DFT results

1. diamond-cubic Ge (Fd-3m), B on Ge's site, at the measured lattice, charge -1: r2SCAN ⟨q_Bader⟩ over 4 Ge atoms at 2.1 Å from the defect centre 0.12 e, ⟨q_Bader⟩ over 11 Ge atoms at 3.9 Å from the defect centre -0.01 e, ⟨q_Bader⟩ over 4 Ge atoms at 4.7 Å from the defect centre -0.01 e